DFT results

compound & symmetry & method & B$_0$ [GPa] \\
\hline
Ba$_2$PtGaO$_2$ & P4/nmm & DFT-r2SCAN & 89 \\